[HSE06+BSE] dolomite-type MgCdC2O6 in R-3, -3% uniaxial strain along [11-20]: binding energy of the lowest direct exciton = 1.984 eV, energy of the lowest bright exciton = 5.627 eV, refractive index at 589 nm with excitons = 1.809